First-principles data

| Compound | Symmetry | Functional | Shear modulus G [GPa] | E-modulus [GPa] | Negative ratio of transverse to axial strain | Crystal density [g/cc] | K [GPa] | A^U |
|---|---|---|---|---|---|---|---|---|
| C16H6Cu2N16 | P21/c | r²SCAN+rVV10 | 5.3 | 14.4 | 0.36 | 1.97 | 13.8 | 4.7 |
| Ag2Mg2F7 | Fd-3m | r2SCAN | 32.0 | 86.6 | 0.35 | 4.88 | 97.0 | 0.00 |
| RhTi3 | Cmcm, #63 | r2SCAN | 61.4 | 162 | 0.32 | 6.52 | 148 | 0.18 |
| AgCCrY2 | P4/mmm, #123 | r2SCAN | 59.6 | 148 | 0.24 | 5.92 | 93.5 | 0.60 |
| AlAu2Zn | P4mm, #99 | r2SCAN | 39.5 | 106 | 0.35 | 12.3 | 111 | 2.9 |
| Bi2Sc6V | P-62m, #189 | r2SCAN | 42.9 | 106 | 0.23 | 5.71 | 65.7 | 0.20 |
| CaO3Pt | P6322, #182 | r2SCAN | 47.2 | 124 | 0.31 | 6.84 | 101 | 1.3 |
| AsSe3Y4 | Pm-3m, #221 | r2SCAN | 46.4 | 118 | 0.27 | 5.76 | 84.7 | 1.8 |